First-principles data

Ru<sub>2</sub>PtAl<sub>3</sub> (Cmmm, #65), neutral nitrogen at an interstitial site, 24-atom supercell | DFT-LDA | density of states within about 0.4 eV of the Fermi level 0.172 states/eV per atom